DFT results

Ga5RuMn4 (space group P4/mmm, no. 123) was studied in r2SCAN, where its shear modulus equals 48 GPa and its Young's modulus equals 124 GPa.

Zn2Er (space group Imma, no. 74) was studied in PBEsol, where its shear modulus equals 45 GPa and its Young's modulus equals 113 GPa.

Cu4HfSe4 (space group P-43m) was studied in r2SCAN, where its shear modulus equals 31 GPa and its Young's modulus equals 80 GPa.

Within r2SCAN, NbBaS3 (space group P63/mmc, no. 194) is found to have a shear modulus of 13 GPa and a Young's modulus of 36 GPa.

Nd2Ti2O7 (space group Fd-3m) was studied in r2SCAN, where its shear modulus equals 103 GPa and its Young's modulus equals 264 GPa.

Within r2SCAN, V6PdGa (space group Pm-3) is found to have a shear modulus of 84 GPa and a Young's modulus of 215 GPa.

Within r2SCAN+rVV10, NiAsSe (space group P213) is found to have a shear modulus of 65 GPa and a Young's modulus of 164 GPa.

SnCdTb (space group P63/mmc, no. 194) was studied in r2SCAN, where its shear modulus equals 36 GPa and its Young's modulus equals 92 GPa.

Sn3PdBa (space group I4mm, no. 107) was studied in r2SCAN, where its shear modulus equals 28 GPa and its Young's modulus equals 72 GPa.

Within r2SCAN, TiZn2ON2 (space group P63mc, no. 186) is found to have a shear modulus of 55 GPa and a Young's modulus of 149 GPa.

Within r2SCAN+U, Li5Ni5Sn2O12 (space group C2) is found to have a shear modulus of 83 GPa and a Young's modulus of 209 GPa.

Hf4KS8 (space group R-3m, no. 166) was studied in r2SCAN, where its shear modulus equals 18 GPa and its Young's modulus equals 43 GPa.

Within r2SCAN, Hf5C4N (space group Immm, no. 71) is found to have a shear modulus of 205 GPa and a Young's modulus of 484 GPa.

Within r2SCAN, CrB-type YGe is found to have a shear modulus of 60 GPa and a Young's modulus of 145 GPa.

RhLiS2 (space group R-3m, no. 166) was studied in r2SCAN, where its shear modulus equals 35 GPa and its Young's modulus equals 91 GPa.

Within r2SCAN+U+rVV10, CoLi4SbO6 (space group C2, no. 5) is found to have a shear modulus of 79 GPa and a Young's modulus of 196 GPa.

Within r2SCAN, TiW3P4 (space group Pm) is found to have a shear modulus of 117 GPa and a Young's modulus of 291 GPa.

In3Tm10Sb3 (space group P-62m, no. 189) was studied in r2SCAN+rVV10, where its shear modulus equals 49 GPa and its Young's modulus equals 121 GPa.

Pd5Al6 (space group Immm) was studied in r2SCAN, where its shear modulus equals 62 GPa and its Young's modulus equals 163 GPa.

Sb4As3 (space group R-3m, no. 166) was studied in r2SCAN+D4, where its shear modulus equals 28 GPa and its Young's modulus equals 67 GPa.

Ni3Fe7 (space group C2/m, no. 12) was studied in r2SCAN, where its shear modulus equals 69 GPa and its Young's modulus equals 185 GPa.

Within r2SCAN, AlB2-type MnB2 (space group P6/mmm) is found to have a shear modulus of 166 GPa and a Young's modulus of 388 GPa.

SrCu3As2 (space group C2/m) was studied in r2SCAN, where its shear modulus equals 35 GPa and its Young's modulus equals 89 GPa.

V3NiO8 (space group P1, no. 1) was studied in r2SCAN+U, where its shear modulus equals 62 GPa and its Young's modulus equals 164 GPa.

AlGaZnO4 (space group Imma, no. 74) was studied in r2SCAN, where its shear modulus equals 98 GPa and its Young's modulus equals 253 GPa.

Within r2SCAN, Cu2MgSiTe3S (space group Cm) is found to have a shear modulus of 25 GPa and a Young's modulus of 65 GPa.

Within r2SCAN+rVV10, PbOsSc2 (space group P4/mmm, no. 123) is found to have a shear modulus of 41 GPa and a Young's modulus of 108 GPa.

Al3Ta2Hf2 (space group P6/mmm, no. 191) was studied in r2SCAN, where its shear modulus equals 104 GPa and its Young's modulus equals 253 GPa.

C49 hafnium disilicide (space group Cmcm, no. 63) was studied in PBEsol, where its shear modulus equals 102 GPa and its Young's modulus equals 247 GPa.

Within r2SCAN, NdZnSbO (space group P4/nmm) is found to have a shear modulus of 29 GPa and a Young's modulus of 76 GPa.

ordered SiTe0.875Se0.125 (space group R3m, no. 160) was studied in r2SCAN+rVV10, where its shear modulus equals 37 GPa and its Young's modulus equals 85 GPa.

Within r2SCAN, CoFe3B4 (space group Pm, no. 6) is found to have a shear modulus of 159 GPa and a Young's modulus of 391 GPa.